DFT results

TaSi2 (I4/mmm), (001) surface, 16.3 Å film
functional: DFT (PBEsol)
total density of states (TDOS) at EF: 0.314 states/eV per atom